Simulation summary

We ran MS-B86bl on ordered Cr4In0.5Ga0.5 [P4/m] (under +3% shear between [110] and [001]) and found that its density of electronic states g(E) within roughly 0.2 eV on either side of the Fermi level is 0.112 states/eV per atom and its largest on-site spin moment is 1.950 μ_B.
When HfZrTiRuN4 [P2/m] ((001) biaxial strain, ε = +4.5%) is calculated with TPSS, the density of electronic states g(E) within roughly 0.2 eV on either side of the Fermi level is 0.791 states/eV per atom.
When Pd2AgCu2In [P-6m2] (at 12 GPa) is calculated with hybrid DFT (HSE06), the density of electronic states g(E) within roughly 0.2 eV on either side of the Fermi level is 0.245 states/eV per atom.
We ran DFT (r2SCAN) on Sr2Rh4NiSn3 [P-4m2] and found that its density of electronic states g(E) within roughly 0.2 eV on either side of the Fermi level is 0.577 states/eV per atom.
We ran r2SCAN+SOC on yttrium monoselenide [Fm-3m] (using the YS cell parameters) and found that its density of electronic states g(E) within roughly 0.2 eV on either side of the Fermi level is 0.416 states/eV per atom and its average Fermi velocity is 9.791 10⁵ m/s.
When NbGe [Immm] is calculated with DFT (r2SCAN), the density of electronic states g(E) within roughly 0.2 eV on either side of the Fermi level is 0.265 states/eV per atom, the average Fermi velocity is 3.512 10⁵ m/s, the GH is 76.13 GPa, the Hill-averaged Young's modulus is 196.4 GPa, the Poisson's ratio (Hill) is 0.290 and the vL (polycrystal) is 5.748 km s⁻¹.
When ordered In0.25Ga0.75P0.25Sb0.75 [Pmm2] is calculated with SCAN, the density of electronic states g(E) within roughly 0.2 eV on either side of the Fermi level is 0.023 states/eV per atom.
When CoIn6 [P4/mmm] (+2% [100] uniaxial strain, lateral dimensions fixed) is calculated with BEEF-vdW, the density of electronic states g(E) within roughly 0.2 eV on either side of the Fermi level is 0.635 states/eV per atom.
We ran vdW-DF on Ti3Ru [Immm] and found that its density of electronic states g(E) within roughly 0.2 eV on either side of the Fermi level is 1.123 states/eV per atom and its average Fermi velocity is 2.611 10⁵ m/s.
When FeIrPtGa [F-43m] is calculated with PBEsol+SOC, the density of electronic states g(E) within roughly 0.2 eV on either side of the Fermi level is 1.065 states/eV per atom, the largest on-site spin moment is 2.973 μ_B and the largest absolute orbital contribution to an atom's magnetic moment is 0.049 μ_B.
When Ti2Mo2C3N [R-3m] (using the Ti2Cr2C3N cell parameters) is calculated with DFT (PBEsol), the density of electronic states g(E) within roughly 0.2 eV on either side of the Fermi level is 0.298 states/eV per atom.
When Pb2Hg3SeTe4 [I4mm] is calculated with DFT (PBEsol), the density of electronic states g(E) within roughly 0.2 eV on either side of the Fermi level is 0.374 states/eV per atom.